SrPdSi3 (I4mm, #107) by r2SCAN -> heat of formation -0.53 eV per atom
NaPS2 (C2/c, #15) by LDA -> heat of formation -0.67 eV per atom
KGaTe2 (I4/mcm, #140) by optB88-vdW (remark: doubtful: it includes the strain energy of another functional's geometry) -> heat of formation -0.73 eV per atom
AgSbSe2S (Cmc21, #36) by PBEsol -> heat of formation -0.05 eV per atom
FeNiPt8 (P2/m, #10) by optB86b-vdW (remark: doubtful: it includes the strain energy of another functional's geometry) -> heat of formation -0.06 eV per atom
AgAlSiTe4 (I-4, #82) by r2SCAN -> heat of formation -0.29 eV per atom
Be2Si2P3Bi (C2) by HSE06 -> heat of formation -0.20 eV per atom
Au2In2SnSb (R3m) by HSE06 -> heat of formation -0.12 eV per atom
BaCaPt2O6 (Amm2, #38) by PBEsol -> heat of formation -1.57 eV per atom
Nb2Ru (P-3m1, #164) by r²SCAN-L -> heat of formation -0.25 eV per atom
CsZnSb (P-6m2, #187) by PBEsol -> heat of formation -0.38 eV per atom
IrGe2 (Fm-3m, #225) by MACE-MPA-0 (machine-learned potential) -> heat of formation -0.25 eV per atom